Simulation summary

r²SCAN+rVV10 gives Al3SbSe4 (space group No. 12) a mass of selenium liberated in step 1 relative to initial sample mass of 15.2 %. DFT (r2SCAN) gives Ca3BaSe4 (space group No. 187) a mass of selenium liberated in step 1 relative to initial sample mass of 41.3 %. r²SCAN+rVV10 predicts that LuCsSe2 (space group No. 187) has a mass of selenium liberated in step 1 relative to initial sample mass of 22.6 %.